Computed values

Crystal  Space group  Theory  Remark  Result
Cr$_2$ZrO$_8$  #31  r²SCAN  signs depend on the cell's orientation  piezoelectric stress coefficient (e15) 0.03 C/m²; piezoelectric stress coefficient (e24) -0.25 C/m²; piezoelectric stress coefficient (e31) 0.13 C/m²; piezoelectric stress coefficient (e32) 0.04 C/m²; piezoelectric stress coefficient (e33) 0.13 C/m²
CaMnOSe  #36  r2SCAN and HSE06  signs depend on the cell's orientation  piezoelectric stress coefficient (e15) -0.27 C/m²; piezoelectric stress coefficient (e24) -0.34 C/m²; piezoelectric stress coefficient (e31) -0.15 C/m²; piezoelectric stress coefficient (e32) -0.25 C/m²; piezoelectric stress coefficient (e33) 0.15 C/m²
K$_3$Co$_2$F$_7$  #5  r2SCAN+U and HSE06  signs depend on the cell's orientation  piezoelectric stress coefficient (e34) 0.02 C/m²; piezoelectric stress coefficient (e36) -0.01 C/m²
ordered Mg$_{0.75}$Cd$_{0.25}$Te  #215  r2SCAN+rVV10 and r2SCAN  signs depend on the cell's orientation  piezoelectric stress coefficient (e14) 0.14 C/m²
AgIn$_4$GaSe$_8$  #111  r2SCAN+rVV10 and r2SCAN  signs depend on the cell's orientation  piezoelectric stress coefficient (e14) -0.23 C/m²; piezoelectric stress coefficient (e36) -0.31 C/m²
La$_2$MgZnSe$_5$  #36  r²SCAN  signs depend on the cell's orientation  piezoelectric stress coefficient (e15) 0.03 C/m²; piezoelectric stress coefficient (e24) 0.12 C/m²; piezoelectric stress coefficient (e31) 0.08 C/m²; piezoelectric stress coefficient (e32) 0.35 C/m²; piezoelectric stress coefficient (e33) 0.09 C/m²
AgPSe$_2$  #19  r2SCAN+rVV10 and r2SCAN  signs depend on the cell's orientation  piezoelectric stress coefficient (e14) -0.02 C/m²; piezoelectric stress coefficient (e25) -0.04 C/m²; piezoelectric stress coefficient (e36) -0.04 C/m²
Ca$_5$(BO$_3$)$_3$F  #8  r²SCAN  signs depend on the cell's orientation  piezoelectric stress coefficient (e11) 0.30 C/m²; piezoelectric stress coefficient (e12) 0.30 C/m²; piezoelectric stress coefficient (e13) 0.03 C/m²; piezoelectric stress coefficient (e15) 0.33 C/m²; piezoelectric stress coefficient (e24) 0.20 C/m²; piezoelectric stress coefficient (e26) 0.34 C/m²
BaCu$_2$GeS$_4$  #152  r²SCAN  signs depend on the cell's orientation  piezoelectric stress coefficient (e11) 0.07 C/m²; piezoelectric stress coefficient (e14) -0.04 C/m²
CdBeSe$_2$  #33  r²SCAN  signs depend on the cell's orientation  piezoelectric stress coefficient (e15) 0.11 C/m²; piezoelectric stress coefficient (e24) 0.07 C/m²; piezoelectric stress coefficient (e31) 0.10 C/m²; piezoelectric stress coefficient (e32) 0.12 C/m²; piezoelectric stress coefficient (e33) -0.11 C/m²
KCa$_4$(BO$_3$)$_3$  #40  r²SCAN  signs depend on the cell's orientation  piezoelectric stress coefficient (e15) -0.30 C/m²; piezoelectric stress coefficient (e24) -0.11 C/m²; piezoelectric stress coefficient (e31) -0.13 C/m²; piezoelectric stress coefficient (e32) -0.03 C/m²; piezoelectric stress coefficient (e33) -0.01 C/m²
Sm$_3$Au$_3$Sb$_4$  #220  r2SCAN+rVV10 and r2SCAN  signs depend on the cell's orientation  piezoelectric stress coefficient (e14) -0.70 C/m²
γ-cadmium dihydroxide  -  r²SCAN  signs depend on the cell's orientation  piezoelectric stress coefficient (e31) 0.15 C/m²; piezoelectric stress coefficient (e32) -0.26 C/m²; piezoelectric stress coefficient (e33) -0.39 C/m²; piezoelectric stress coefficient (e35) -0.32 C/m²
ordered SnSe$_{0.5}$S$_{1.5}$  #8  r2SCAN+rVV10 and r2SCAN  signs depend on the cell's orientation  piezoelectric stress coefficient (e11) -0.03 C/m²; piezoelectric stress coefficient (e12) -0.03 C/m²; piezoelectric stress coefficient (e13) 0.03 C/m²; piezoelectric stress coefficient (e15) -0.02 C/m²; piezoelectric stress coefficient (e24) 0.04 C/m²; piezoelectric stress coefficient (e26) -0.06 C/m²
RbSnIO$_6$  #182  r²SCAN  signs depend on the cell's orientation  piezoelectric stress coefficient (e14) 0.01 C/m²
Cs$_3$SbO$_3$  #198  r2SCAN+rVV10 and r2SCAN  signs depend on the cell's orientation  piezoelectric stress coefficient (e14) 0.05 C/m²
FeZr$_2$S$_4$  #8  r2SCAN and PBEsol+U  signs depend on the cell's orientation  piezoelectric stress coefficient (e31) -0.18 C/m²; piezoelectric stress coefficient (e32) 0.22 C/m²; piezoelectric stress coefficient (e33) 0.69 C/m²; piezoelectric stress coefficient (e35) -0.25 C/m²
MgPt$_3$(SO$_4$)$_6$  #146  r2SCAN and HSE06  signs depend on the cell's orientation  piezoelectric stress coefficient (e11) 0.08 C/m²; piezoelectric stress coefficient (e14) -0.05 C/m²; piezoelectric stress coefficient (e15) -0.06 C/m²; piezoelectric stress coefficient (e22) -0.01 C/m²; piezoelectric stress coefficient (e31) 0.02 C/m²; piezoelectric stress coefficient (e33) 0.26 C/m²
CaGe$_4$O$_9$  #5  r²SCAN  signs depend on the cell's orientation  piezoelectric stress coefficient (e14) -0.04 C/m²; piezoelectric stress coefficient (e16) -0.79 C/m²; piezoelectric stress coefficient (e21) -0.45 C/m²; piezoelectric stress coefficient (e22) -1.22 C/m²; piezoelectric stress coefficient (e23) -0.13 C/m²; piezoelectric stress coefficient (e25) -0.10 C/m²
Cu$_2$BeGeTe$_4$  #82  r2SCAN+rVV10 and r2SCAN  signs depend on the cell's orientation  piezoelectric stress coefficient (e14) 0.09 C/m²; piezoelectric stress coefficient (e15) -0.07 C/m²; piezoelectric stress coefficient (e31) -0.02 C/m²; piezoelectric stress coefficient (e36) 0.05 C/m²
KSbP$_2$Se$_6$  #4  r2SCAN+rVV10 and r2SCAN  signs depend on the cell's orientation  piezoelectric stress coefficient (e34) -0.05 C/m²; piezoelectric stress coefficient (e36) -0.08 C/m²
TbCOB  #8  r²SCAN  signs depend on the cell's orientation  piezoelectric stress coefficient (e31) 0.39 C/m²; piezoelectric stress coefficient (e32) 0.53 C/m²; piezoelectric stress coefficient (e33) -0.16 C/m²; piezoelectric stress coefficient (e35) -0.09 C/m²
BiGeF$_7$  #4  r²SCAN  signs depend on the cell's orientation  piezoelectric stress coefficient (e34) -0.10 C/m²; piezoelectric stress coefficient (e36) -0.17 C/m²
TlH2PO3  Pna21  r²SCAN  signs depend on the cell's orientation  piezoelectric stress coefficient (e15) -0.04 C/m²; piezoelectric stress coefficient (e24) -0.10 C/m²; piezoelectric stress coefficient (e31) 0.06 C/m²; piezoelectric stress coefficient (e32) 0.18 C/m²; piezoelectric stress coefficient (e33) 0.01 C/m²
lead aluminate  #40  r²SCAN  signs depend on the cell's orientation  piezoelectric stress coefficient (e15) -0.37 C/m²; piezoelectric stress coefficient (e24) -0.71 C/m²; piezoelectric stress coefficient (e31) -0.47 C/m²; piezoelectric stress coefficient (e32) -0.38 C/m²; piezoelectric stress coefficient (e33) 0.26 C/m²
LuCrO$_4$  #98  r2SCAN+U and HSE06  signs depend on the cell's orientation  piezoelectric stress coefficient (e14) -0.13 C/m²
CuMgMn$_3$O$_8$  #8  r2SCAN+U and HSE06  signs depend on the cell's orientation  piezoelectric stress coefficient (e31) 0.00 C/m²; piezoelectric stress coefficient (e32) -0.05 C/m²; piezoelectric stress coefficient (e33) -0.45 C/m²; piezoelectric stress coefficient (e35) 0.04 C/m²
27H-carborundum  -  r²SCAN  signs depend on the cell's orientation  piezoelectric stress coefficient (e15) 0.02 C/m²; piezoelectric stress coefficient (e22) 0.01 C/m²; piezoelectric stress coefficient (e31) -0.01 C/m²; piezoelectric stress coefficient (e33) 0.06 C/m²
Dion–Jacobson CsBiNb2O7  -  r²SCAN  signs depend on the cell's orientation  piezoelectric stress coefficient (e15) 0.05 C/m²; piezoelectric stress coefficient (e24) 2.31 C/m²; piezoelectric stress coefficient (e31) 0.26 C/m²; piezoelectric stress coefficient (e32) 1.17 C/m²; piezoelectric stress coefficient (e33) 1.66 C/m²
EuHgSnS$_4$  #40  PBEsol+U  signs depend on the cell's orientation  piezoelectric stress coefficient (e15) -0.05 C/m²; piezoelectric stress coefficient (e24) -0.22 C/m²; piezoelectric stress coefficient (e31) -0.01 C/m²; piezoelectric stress coefficient (e32) -0.36 C/m²; piezoelectric stress coefficient (e33) -0.08 C/m²
MnGaAlSe$_4$  #82  r2SCAN+rVV10 and HSE06  signs depend on the cell's orientation  piezoelectric stress coefficient (e14) 0.08 C/m²; piezoelectric stress coefficient (e15) -0.01 C/m²; piezoelectric stress coefficient (e31) -0.03 C/m²; piezoelectric stress coefficient (e36) 0.15 C/m²
Mg2SnGeN4  Pmn21  r²SCAN  signs depend on the cell's orientation  piezoelectric stress coefficient (e15) 0.42 C/m²; piezoelectric stress coefficient (e24) 0.34 C/m²; piezoelectric stress coefficient (e31) 0.50 C/m²; piezoelectric stress coefficient (e32) 0.64 C/m²; piezoelectric stress coefficient (e33) -1.28 C/m²